First-principles data

Sr₂Au₃CuGa₄ (#21) by r2SCAN meta-GGA → density of states within about 0.4 eV of the Fermi level 0.431 states/eV per atom